{"formula": "Ru2Al3", "sg": "I4/mmm, tetragonal", "case": "F trapped at a vacancy of Ru", "xc": "RPBE on rescaled r2SCAN geometries", "remark": "not checked against measurements", "log10 of the vacancy concentration per host atom required to trap 50% of the F at 100 °C": -40.1, "log10 of the vacancy concentration per host atom required to trap 50% of the F at 400 °C": -22.2, "log10 of the vacancy concentration per host atom required to trap 50% of the F at 800 °C": -14.0}
{"formula": "Mo(110)-(2×1) with 0.5 ML of O in threefold hollow sites", "case": "C atom (bonded to H, 2 C and Ru; one of 6 alike) of intact adsorbed (benzene)(1,3-cyclohexadiene)ruthenium, areal coverage of 0.89 per square nanometer", "xc": "RPBE ΔSCF on r2SCAN+rVV10 geometries", "remark": "its lab check passed, but had no case like this; partly dissociated, with a bond stretched by over 18%; at best metastable, as a reacted form is lower", "binding energy of the C 1s photoemission line (zero at the Fermi level, calibrated using one measured line) [eV]": 284.28}
{"formula": "Na2CdSn", "sg": "P6_3/mmc, hexagonal", "case": "r²SCAN geometry", "xc": "PBEsol + Boltzmann transport with a constant mean free path", "remark": "the same calculation in r2SCAN missed its lab check; its Fermi surface is small, so slight doping could change this greatly; so anisotropic that a polycrystal's value can lie far from the mean", "low-field ordinary Hall constant at 295 K for a field applied along the a direction (positive if hole-like) [×10⁻¹⁰ m³/C]": -139, "ordinary weak-field Hall coefficient at 295 K with the field along the c axis (negative for electron-like carriers) [×10⁻¹⁰ m³/C]": 130, "direction-averaged initial slope dρ_H/dB of the ordinary Hall resistivity at 295 K (negative if electron-like) [×10⁻¹⁰ m³/C]": -49.3}
{"formula": "gas-phase dissociative ionization e⁻ + RuCpH → RuCp + H⁺ + 2 e⁻", "xc": "r2SCAN-D4//ωB97X-D3(BJ)", "remark": "not checked against measurements", "thermochemical onset at 0 K [eV]": 16.85}
{"formula": "hydroxylated β-Ga2O3(010), with 5.8 terminal OH and 5.8 bridging OH per nm², after adsorbing 1.5 HCl per nm²", "case": "1.37 nm² cell", "xc": "r2SCAN+rVV10", "mean atoms-in-molecules (AIM) charge by Bader partitioning for added Cl with Ga coordination number 1 [e]": -0.65, "⟨d(Cl–Ga)⟩ for added Cl bonded to 1 Ga [Å]": 2.229}
{"formula": "body-centered cubic Nb", "case": "Ga_Nb defect", "xc": "DFT (PBEsol)", "remark": "this method makes the host too soft in shear; this method missed its lab check", "formation energy change ΔE_form for a -1.5% hydrostatic change in cell volume [meV]": -55, "formation energy change ΔE_form for a +1.5% hydrostatic change in cell volume [meV]": 50, "formation energy relative to the unstrained crystal at -2% biaxial strain in the (110) plane [meV]": -46, "formation energy relative to the unstrained crystal at +2% biaxial strain in the (110) plane [meV]": 40, "formation energy relative to the unstrained crystal at -1% strain under [100] uniaxial stress [meV]": -15, "formation energy relative to the unstrained crystal at +1% strain under [100] uniaxial stress [meV]": 7}
{"formula": "removal of one chlorine atom from an isolated GaCl2(OCH2CF3) molecule to leave GaCl(OCH2CF3)", "xc": "r2SCAN-D4//ωB97X-D3(BJ)", "remark": "not checked against measurements", "bond cleavage energy at 0 K [eV]": 4.17}
{"formula": "OH/H-terminated Si(100)-(2×1) (one of each per dimer, all OH on the same side of the dimer row)", "case": "Cl atom (in Cl2HSi; bonded to Si; one of 2 alike) of reacted SiHCl3 (split into Cl2H2OSi (with OH from the slab, with no bond to the surface) and Cl (on Si)), areal coverage of 0.85 per square nanometer", "xc": "r2SCAN ΔSCF on r2SCAN+rVV10 geometries", "remark": "not checked against measurements; other products may be lower", "Cl 2p3/2 core-level shift with respect to Si-bound Cl in gaseous SiHCl3 [eV]": -1.97, "initial-state part of BE(Cl 2p3/2) − BE(2p3/2 of Si-bonded Cl in SiHCl3 gas) [eV]": -0.89, "screening contribution to the Cl 2p3/2 binding energy shift with respect to Cl bound to Si in gaseous SiHCl3 [eV]": -1.08}
{"formula": "S filling a single Ni vacancy 4.4 Å beneath the δ-Ni2Si(100) surface with Ni termination", "case": "lattice constants ordered b < a < c", "xc": "RPBE on rescaled rev-vdW-DF2 geometries", "remark": "the same calculation in rev-vdW-DF2 missed its lab check on pure metals; the clean slab may be magnetic", "ΔE_subst with H2S(g) → S + H2(g) as the S source and ferromagnetic Ni(s) as the Ni sink [eV]": 3.30}
{"formula": "loss of one H atom from adsorbed CH3CN to the Ni/Si-terminated NiSi(111) surface, leaving CH2CN* and H*", "xc": "harmonic transition-state theory on r2SCAN+rVV10//rev-vdW-DF2", "remark": "the same calculation in rev-vdW-DF2 missed its lab check on barriers", "log10(kf/s⁻¹) at 200 °C": 2.9, "log10(kf/s⁻¹) at 300 °C": 4.7, "log10(kf/s⁻¹) at 400 °C": 5.9, "common logarithm of the rate constant of the back reaction in s⁻¹ per site, at 300 °C and unit coverages": 2.0, "base-10 logarithm of the reactive sticking coefficient at 300 °C": 0.0}
{"formula": "SiO2 on Si3N4", "case": "N atom (bonded to 3 Si at 1.71 to 1.77 Å; 1.7 Å from the defect's centre; 5.0 Å into the amorphous Si3N4 from the interface) at a Si dangling bond (backed by three N) (charge +1; 6.4 Å into the amorphous Si3N4 from the interface) in a stack", "xc": "HSE06 ΔSCF", "remark": "atoms' shifts narrowly missed their lab check; one small model of the interface", "N 1s chemical shift from the average binding energy in the bulk-like region of the amorphous Si3N4 in the absence of the defect [eV]": 1.11}
{"formula": "the product complex of the gas-phase ligand exchange MoOCl3 + AlH(CH3)2 → MoH(O)Cl2 + Al(CH3)2Cl", "case": "doublet", "xc": "PW6B95-D3(BJ)//ωB97X-D3(BJ)", "remark": "not checked against measurements", "ΔH_298 with respect to the isolated reactants [kJ/mol]": -191.0}
{"formula": "Sc + Y system (two neutral atoms in free space)", "case": "lowest-lying state found, measured from the free-atom dissociation limit", "xc": "scalar-relativistic ωB97M-V", "remark": "not checked against measurements", "energy relative to the separated atoms at R = 1.2 Å [eV]": 56.82, "energy relative to the separated atoms at R = 1.3 Å [eV]": 37.92, "energy relative to the separated atoms at R = 1.4 Å [eV]": 25.32, "energy relative to the separated atoms at R = 1.5 Å [eV]": 16.82, "energy relative to the separated atoms at R = 1.6 Å [eV]": 10.91, "energy relative to the separated atoms at R = 1.8 Å [eV]": 4.064}
{"formula": "amorphous SiO2 with 4.1 OH per nm²", "case": "tetrakis(tert-butoxo)hafnium adsorbed on a full inhibitor layer of (dimethylamino)trimethylsilane (bound by SiMe3(NMe2) + H* → SiC3H9* + C2H7N; 2.8 per nm²), 1.45 nm² cell", "xc": "transition-state theory on HSE06-D3(BJ)//r2SCAN+rVV10", "remark": "not checked against measurements; one patch of a glass that a learned potential made; the slab has a lower form; with estimated vibrations", "log10 of the rate coefficient for molecular desorption in s⁻¹ at 150 °C": 11.5}
{"formula": "gas-phase abstraction reaction of Zn(CH3)2 with CH3 to give Zn(CH2)(CH3) and CH4", "xc": "transition-state theory with Eckart tunneling on CCSD(T)//ωB97X-D3(BJ)", "remark": "this method's rates of abstraction were about tenfold off measurements; its basis overbinds saddles with such heavy atoms, so the barrier is probably too low", "log10 of the high-pressure-limit rate constant (cm³ molecule⁻¹ s⁻¹) at 100 °C": -18.8, "log10 of the high-pressure-limit rate constant (cm³ molecule⁻¹ s⁻¹) at 200 °C": -17.6, "log10 of the high-pressure-limit rate constant (cm³ molecule⁻¹ s⁻¹) at 300 °C": -16.7, "log10 of the high-pressure-limit rate constant (cm³ molecule⁻¹ s⁻¹) at 400 °C": -16.0}
{"formula": "ZrVP", "sg": "Pnma, orthorhombic", "case": "r2SCAN cell and atomic positions, with c > a > b", "xc": "r2SCAN with spin–orbit coupling + Boltzmann transport with a constant mean free path", "remark": "the same calculation in r2SCAN missed its lab check; the mean Hall coefficient's sign depends on the scattering that is assumed", "low-field ordinary Hall constant at 295 K for a field applied along the a direction (positive if hole-like) [×10⁻¹⁰ m³/C]": 3.25, "low-field Hall coefficient R0 for H ∥ b at T = 295 K [×10⁻¹⁰ m³/C]": 2.12, "ordinary weak-field Hall coefficient at 295 K with the field along the c axis (negative for electron-like carriers) [×10⁻¹⁰ m³/C]": -5.25, "direction-averaged initial slope dρ_H/dB of the ordinary Hall resistivity at 295 K (negative if electron-like) [×10⁻¹⁰ m³/C]": 0.040}